Simulation summary

crystal  system  theory  remark  gallium-71 quadrupolar coupling C_Q [MHz]
amorphous InGaZnO4  Ga atom (bonded to 5 O; 3.17 Å from the defect) at an O vacancy (charge +2; the missing O was bonded to 2 In, 1 Ga and 1 Zn; nearest metals In at 2.3 Å, In at 2.3 Å, Zn at 2.5 Å, Ga at 2.9 Å and Ga at 3.2 Å)  LAK on r²SCAN geometries  such values missed their lab check; a learned potential made the glass  -15.1